Computed values

* gas-phase reaction TaHBr4 → TaBr3 + HBr: CCSD(T)//PBE0-D3(BJ) (remark: not checked against measurements; a ground state's spin is unsure) reaction enthalpy change, ΔH_rxn (298 K) 245.6 kJ mol⁻¹